Task: estimate the rigid-ion Morse (force field) result for Ti$_{3}$Sr$_{2}$BaO$_{9}$ (P-3m1, trigonal).
Answer: atomic volume 12.3 Å3/atom